Simulation summary

Calculations on the barium strontium sulfide Ba2SrS3 (space group P-3m1, trigonal) with PBEsol yield a hole mass (harmonic mean over directions) of 0.540 m_e, a shear modulus (Hill average) of 28.09 GPa, a Young's modulus (Hill average) of 70.61 GPa, an elastic constant C11 of 82.71 GPa and an elastic constant C12 of 26.56 GPa.

Calculations on B-V2O5 with r2SCAN yield a hole mass (harmonic mean over directions) of 1.805 m_e.

Calculations on Cs2NaLaBr2Cl4 (space group I4/mmm) with PBEsol (remark: doubtful) yield a hole mass (harmonic mean over directions) of 1.705 m_e.

With HISS, we obtain for TaOI2 (space group C2/m, monoclinic) (remark: doubtful) a hole mass (harmonic mean over directions) of 1.228 m_e.

With OFR2, we obtain for the lithium calcium magnesium bromide Li2CaMgBr6 (space group R3, rhombohedral) a hole mass (harmonic mean over directions) of 1.061 m_e.

Calculations on KInO2 (space group P63/mmc) with r2SCAN (remark: doubtful) yield a hole mass (harmonic mean over directions) of 1.750 m_e.

Calculations on PbCd3Se2S2 (space group Pmm2, orthorhombic) with WC (remark: doubtful) yield a hole mass (harmonic mean over directions) of 1.405 m_e.

Calculations on the gold vanadium selenide Au3VSe4 (space group P-43m, cubic) with PBEsol yield a hole mass (harmonic mean over directions) of 0.379 m_e.

Calculations on ordered Mg0.2Cd0.8O (space group I-4, tetragonal) with r2SCAN yield a hole mass (harmonic mean over directions) of 0.472 m_e.

Calculations on the yttrium scandium indium nitride YScIn4N6 (space group C2/m, monoclinic) with mBJ yield a hole mass (harmonic mean over directions) of 0.544 m_e.

With PBEsol, we obtain for Cs2MgCdSbAs (space group I212121) a hole mass (harmonic mean over directions) of 0.416 m_e, a shear modulus (Hill average) of 12.86 GPa, a Young's modulus (Hill average) of 31.59 GPa, a highest zone-centre vibration of the computed cell of 239.4 cm⁻¹, an energy of mixing from Cs2MgCdAs2 and Cs2MgCdSb2 in the P-4m2 structure of 9.560 meV/atom and a Poisson's ratio (Hill average) of 0.229.

With SCAN+rVV10, we obtain for CsRbH2BrCl3 (space group C2) a hole mass (harmonic mean over directions) of 1.597 m_e and an energy of mixing from CsRbH2Cl4 and CsRbH2Br4 in the I422 structure of -1.216 meV/atom.